{"formula": "TiIr₇", "sg": "Fm3̄m", "xc": "optB86b-vdW", "DOS within ~0.2 eV of EF [states/eV per atom]": 0.644}
{"formula": "In₃GaSe₄", "sg": "R3m", "case": "under uniaxial strain of +1.6% in the [112̄0] direction", "xc": "rVV10", "elastic strain energy [meV per atom]": 1.197, "tension-positive uniaxial stress [GPa]": 0.806}
{"formula": "niobium gallium carbide (Nb₂GaC)", "sg": "R3m", "xc": "DFT-HSE06", "DOS within ~0.2 eV of EF [states/eV per atom]": 0.331, "Fermi-surface average of vF [10⁵ m/s]": 5.718}
{"formula": "Ta₃V", "sg": "Cmcm", "xc": "DFT-HSE06", "DOS within ~0.2 eV of EF [states/eV per atom]": 1.157}
{"formula": "BaRhInSn", "sg": "R3m", "xc": "PET-OMat-S (machine-learned potential)", "GH [GPa]": 18.71, "Young's modulus (Voigt–Reuss–Hill average) [GPa]": 50.03, "elastic tensor component C11 [GPa]": 87.04, "elastic tensor component C12 [GPa]": 53.12, "elastic tensor component C13 [GPa]": 34.01, "elastic tensor component C33 [GPa]": 61.02}
{"formula": "In₂Al₂NP₃", "sg": "Amm2", "xc": "DFT-r2SCAN", "remark": "without LO-TO splitting", "top zone-centre optical mode [1/cm]": 589}
{"formula": "MgCdZn₂Te₄", "sg": "I4̄2m", "xc": "DFT-r2SCAN", "atomic volume [Å^3/atom]": 31.4}
{"formula": "In₅GaAs₂Sb₄", "sg": "C2", "case": "+3% equibiaxial strain in (001)", "xc": "DFT-PBEsol", "remark": "without LO-TO splitting", "top zone-centre optical mode [1/cm]": 204}
{"formula": "FeIr3", "sg": "P4/mmm", "xc": "DFT-PBEsol", "atomic volume [Å^3/atom]": 13.4}
{"formula": "LaY₃Te₄F₄", "sg": "P2/m", "xc": "DFT-PBEsol", "remark": "doubtful: the cell and its end members may not have kept one structure", "energy of mixing ΔE_mix (reference states: LaTeF and YTeF, both in space group R3̄m) [meV per atom]": 40.52}
{"formula": "copper sesquioxide (Cu₂O₃)", "sg": "Fdd2", "xc": "DFT (LDA)", "atomic volume [Å^3/atom]": 9.3}
{"formula": "magnesium tin nitride (MgSnN₂)", "sg": "Cm", "xc": "DFT-r2SCAN", "me* [m₀]": 0.15}